Task: estimate the PBE0-D3(BJ) result for the gas-phase reaction RuCpCl(CO)2 → RuCp(CO)2 + Cl.
Answer: interatomic distance from ruthenium to the chlorine atom of the leaving ligand in the reactant 2.374 Å, sum of Wiberg-Mayer bond orders to the leaving ligand 0.53, relaxed stretching force constant of the bond being broken 181 N/m, QTAIM charge of the leaving ligand in the reactant -0.56 e and electronic bond dissociation energy without fragment relaxation 336 kJ mol⁻¹

Task: estimate the PBE0-D3(BJ) result for the gas-phase reaction RuCl4 → RuCl3 + Cl (remark: a ground state's spin is unsure).
Answer: interatomic distance from ruthenium to the chlorine atom of the leaving ligand in the reactant 2.170 Å, sum of Wiberg-Mayer bond orders to the leaving ligand 0.92, relaxed stretching force constant of the bond being broken 290 N/m, QTAIM charge of the leaving ligand in the reactant -0.33 e and electronic bond dissociation energy without fragment relaxation 308 kJ mol⁻¹